* Pbcn Hf$_{0.5}$Zr$_{0.5}$O$_{2}$ (100) slab in vacuum (8 cation layers), indexing cell: 4.9 × 5.7 × 5.2 Å, cation order: alternating Hf/Zr planes, adsorbates: none: r2SCAN+rVV10 (remark: not checked against measurements) average surface M–O_2c bond length 1.97 angstrom, mean QTAIM charge of surface O with 2 nearest-neighbour cations -1.23 e, average surface M–O_3c bond length 2.08 angstrom, mean QTAIM charge of surface O with 3 nearest-neighbour cations -1.32 e